Calculated properties

| crystal | case | method | remark | distance from Co to B (the 4 nearest B) [Å] | stretching force constant between Co and B (the 4 nearest B) [eV/Å²] | distance from Co to As (the 6 nearest As) [Å] | stretching force constant between Co and As (the 6 nearest As) [eV/Å²] |
|---|---|---|---|---|---|---|---|
| c-boron arsenide | Co in an interstitial position, +1 charge state with 2 unpaired e⁻ | hybrid DFT (HSE06) | from a small supercell, whose images affect the defect strongly | 2.12 | 3.4 | 2.47 | 4.8 |